Computed values

Q: What does RPBE//r2SCAN+rVV10 give for an inhibitor layer of aniline (bound by aniline → C6H6N* + H*) on bare RuO2(110) slab (surface cell area 1.18 nm²) (remark: r2SCAN+rVV10 missed its lab check on layers' densities and losses; another form of the layer is likelier; its electronic state is in doubt)?
A: The reaction energy per added molecule (from 0 to 0.9 per nm²) is -0.55 eV, the reaction energy per added molecule (from 0.9 to 1.7 per nm²) is -0.59 eV and the reaction energy per added molecule (from 1.7 to 2.6 per nm²) is 0.15 eV.

Task: estimate the r2SCAN+rVV10 result for the reaction 1/2 O2(g) → O(surface) on initially bare NiAl(110), after adsorbing 26.0 O per nm² (0.92 nm² cell) (remark: this method missed its lab check; a rebuilt layer, which a real surface needn't reach).
Answer: mean reaction energy (from zero up to this coverage) -4.13 eV and mean reaction energy (from 17.3 per nm² up to this coverage) -4.03 eV

Q: What does r2SCAN+rVV10 give for atomic H adsorbed on Si(110), with one H on each top Si atom (coverage of 0.80 × 10¹⁴ cm⁻²) (remark: at best metastable, as a reacted form is lower in r2SCAN+rVV10; a bond of the surface opens)?
A: The net Bader charge on the adsorbate is -0.67 e, the vacuum level shift on adsorption is 0.05 eV and the magnitude of the adsorbate's Hirshfeld spin moment is 0.02 μB.

Task: estimate the binary-encounter-Bethe (BEB) theory on Hartree-Fock orbitals with an ωB97M-V threshold result for gaseous MnH(CO)3 (name: tricarbonylhydridomanganese) (remark: not checked against measurements; Hartree-Fock's electronic state may differ from DFT's; a ground state's spin is unsure).
Answer: peak total electron-impact ionization cross section 11.1 Å² and electron energy at the peak of the ionization cross section 96 eV

Task: estimate the GGA-PBEsol result for C at the Rh/TiN coincidence phase boundary with (111) planes facing each other and Ti-terminated TiN (1 solute per 1.00 nm², 16:13 surface unit cell match, twist angle 13.9°, TiN strain -0.4% and -0.4%) (remark: not checked against measurements; an idealized interface, with no sites tried inside the TiN).
Answer: segregation energy from an interstitial site in bulk Rh (negative if bound) (most stable site) -0.78 eV

Task: estimate the RPBE result for the Σ9 [1-10] ATGB with (11 11 -1) and (-1-11) boundary planes in Al (fcc) (remark: the same calculation in r2SCAN missed its lab check).
Answer: grain boundary energy 0.468 J/m²

Task: estimate the HSE06 on r2SCAN geometries result for an O atom (bonded to 1 In and 2 Ga at 1.87 to 2.13 Å) in melt-quenched amorphous InGaZnO4 (quench rate 270 K/ps) (pristine structure from quench run 1) (remark: such values missed their lab check; a learned potential made the glass).
Answer: quadrupole coupling C_Q of ¹⁷O 6.28 MHz

Task: estimate the LAK result for ZrAl3-type InPd3 (after r2SCAN structural relaxation).
Answer: mean Fermi velocity 7.30 ×10⁵ m/s

Q: What does scalar-relativistic LDA give for an isolated pair of neutral Fe and Lu atoms (lowest electronic state found, relative to the separate atoms) (remark: not checked against measurements)?
A: The interaction energy (1.3 Å apart) is 18.83 eV, the interaction energy (1.4 Å apart) is 8.700 eV, the interaction energy (1.5 Å apart) is 2.932 eV, the interaction energy (1.6 Å apart) is -0.164 eV, the interaction energy (1.8 Å apart) is -2.926 eV and the interaction energy (2 Å apart) is -3.516 eV.

Task: estimate the RPBE//rev-vdW-DF2 result for the surface reaction AlH(Me-amd)(ads) → AlH(ads) + Me-amd(ads) on Al/Ir-terminated IrAl(110) (Me-amd: N,N'-dimethylacetamidinate) (remark: this method puts whole depositions too far uphill; a bond is so stretched that an adsorbate may be little more than its pieces).
Answer: reaction energy (each species adsorbed separately) 1.59 eV

Task: estimate the harmonic transition-state theory on RPBE//rev-vdW-DF2 result for the surface reaction CH2NC(a) → CH2(a) + CN(a) over Ni-terminated Ni2Si(100) (δ phase, axes b < a < c).
Answer: log10 of the forward rate constant in s⁻¹ (200 °C) 4.5, log10 of the forward rate constant in s⁻¹ (300 °C) 6.0, log10 of the forward rate constant in s⁻¹ (400 °C) 7.0 and log10 of the backward rate constant in s⁻¹ (300 °C, per site at unit coverages) 3.0

Task: estimate the PBE0-D3(BJ)//ωB97X-D3(BJ) result for the gas-phase dissociative ionization e⁻ + Zn(iPr) → Zn⁺ + iPr + 2 e⁻ (remark: not checked against measurements).
Answer: thermochemical threshold energy at 0 K 9.61 eV

Task: estimate the ωB97X-D3(BJ) result for gaseous RuO2F2⁻ (doublet, anion of: difluorodioxoruthenium).
Answer: Hirshfeld charge on the Ru atom 0.65 e, Hirshfeld charge on each O atom -0.45 e, Hirshfeld charge on each F atom -0.38 e, Hirshfeld spin population on the Ru atom 0.49, Hirshfeld spin population on each O atom 0.25 and Hirshfeld spin population on each F atom 0.00

Task: estimate the scalar-relativistic r2SCAN result for the As + As system (two neutral atoms in free space) (most stable electronic state found).
Answer: highest occupied orbital energy (0.6 Å apart) -2.72 eV, highest occupied orbital energy (0.7 Å apart) -2.49 eV, highest occupied orbital energy (0.8 Å apart) -2.78 eV, highest occupied orbital energy (0.9 Å apart) -3.24 eV, highest occupied orbital energy (1 Å apart) -3.76 eV and highest occupied orbital energy (1.1 Å apart) -4.29 eV

Task: estimate the HSE06 hybrid DFT result for a near-interface Si dangling bond with three Si neighbours in Hf0.5Zr0.5O2/SiO2/Si(001) (depth 0.6 Å in the Si, upper (001) face against SiO2, interface 1) (remark: one site in one model; shallow levels aren't counted).
Answer: stable charge with the Fermi level at the VBM of Si 0.00 e and stable charge with the Fermi level at the CBM of Si -1 e

Q: What does ωB97X-D3(BJ) give for the gas-phase silylation Cu(acac)2 + SiH4 → Cu(SiH3)(acac) + Hacac (Hacac: acetylacetone (enol), acac: acetylacetonate)?
A: The reaction entropy at 298 K and 1 bar is 64.5 J/(mol K) and the zero-point contribution to the reaction enthalpy is 7.2 kJ/mol.